Within r2SCAN, Hf on Zn's site in wurtzite ZnO in P63mc (charge +2) (remark: such values missed their lab check) is found to have an O 1s core-electron binding energy shift ΔCEBE referenced to defect-free bulk (initial-state model, mean of 4 atoms at a distance of 2.0 Å from the defect centre) of 1.56 eV and an initial-state O 1s core-level binding energy shift relative to the pristine crystal for an atom 3.0 Å from the defect center of 1.09 eV.
Within r2SCAN, Ge replacing Hf in HfO4Zr in No. 7 (defect with net charge -2 in the polar orthorhombic polymorph, (001) planes occupied alternately by hafnium and zirconium) (remark: such values missed their lab check) is found to have an initial-state O 1s core-level binding-energy shift relative to the perfect crystal (single atom 2.0 Å from the defect center, lower value of the 2 inequivalent sites at that distance) of -0.28 eV, an O 1s BE shift vs. defect-free bulk in the initial-state approximation (single atom 2.0 Å from the defect centre, higher-valued of 2 environments at this distance) of -0.16 eV, an initial-state O 1s core-level binding energy shift relative to the pristine crystal for an atom 2.1 Å from the defect center of -0.27 eV, an initial-state O 1s core-level binding energy shift relative to the pristine crystal for an atom 2.4 Å from the defect center of -0.70 eV, an initial-state O 1s core-level binding energy shift relative to the pristine crystal for an atom 2.5 Å from the defect center of -0.63 eV and an initial-state O 1s core-level binding-energy shift relative to the perfect crystal (single atom 2.7 Å from the defect center, lower value of the 2 inequivalent sites at that distance) of -0.85 eV.
F replacing O in bixbyite O3Y2 (q = -1) was studied in r2SCAN (remark: such values missed their lab check), where its initial-state O 1s core-level binding energy shift relative to the pristine crystal for an atom 4.0 Å from the defect center equals -0.32 eV and its initial-state O 1s core-level binding energy shift relative to the pristine crystal for an atom 4.1 Å from the defect center equals -0.21 eV.
Within r2SCAN, interstitial H next to interstitial O in alpha-quartz SiO2 in P3221 (charge +1) (remark: such values missed their lab check) is found to have an initial-state O 1s core-level binding-energy shift relative to the perfect crystal (single atom 3.0 Å from the defect center, lower value of the 2 inequivalent sites at that distance) of 0.63 eV, an O 1s BE shift vs. defect-free bulk in the initial-state approximation (single atom 3.0 Å from the defect centre, higher-valued of 2 environments at this distance) of 0.93 eV, an initial-state O 1s core-level binding-energy shift relative to the perfect crystal (single atom 3.1 Å from the defect center, lower value of the 2 inequivalent sites at that distance) of 0.62 eV, an O 1s BE shift vs. defect-free bulk in the initial-state approximation (single atom 3.1 Å from the defect centre, higher-valued of 2 environments at this distance) of 1.25 eV and an initial-state O 1s core-level binding energy shift relative to the pristine crystal for an atom 4.0 Å from the defect center of 1.29 eV.